DFT results

With PBEsol, we obtain for Ni at the Mn position (NiMn) in CsMnF4 [P4/n] (1 in every 4 substituted) a substitutional energy of 2.88 eV.

With SCAN, we obtain for Co at the Ir position (CoIr) in IrSn2 [Fm-3m] (1 in every 8 substituted) (remark: doubtful: it includes the strain energy of another functional's geometry) a substitutional energy of 1.14 eV.

Calculations on Mo at the Pt position (MoPt) (site 3 of 3) in PtS (platinum(II) sulfide) [P42/m] (1 in every 16 substituted) with rVV10 (remark: doubtful: it includes the strain energy of another functional's geometry) yield a substitutional energy of 1.32 eV.

With OFR2, we obtain for Au at the Ag position (AuAg) (site 2 of 4) in Ag4HgGe2S7 [Cc] (1 in every 8 substituted) (remark: doubtful: it includes the strain energy of another functional's geometry) a substitutional energy of 0.32 eV.

Calculations on I at the Te position (ITe) in Y5Ni2Te [Fmmm] (1 in every 4 substituted) with PBEsol yield a substitutional energy of 0.99 eV.

With r2SCAN+rVV10, we obtain for Au at the Ni position (AuNi) in IrNi [R-3m] (1 in every 16 substituted) a substitutional energy of 0.93 eV.

With r2SCAN, we obtain for Au at the Ni position (AuNi) in Ag3Cu2NiSn2 [P-4m2] (1 in every 4 substituted) a substitutional energy of -0.32 eV.

Calculations on Br substituting for S (next to 3 Mo) in WMoSTe3 [P3m1] (1 in 6) with rVV10 yield a substitutional energy of 0.70 eV.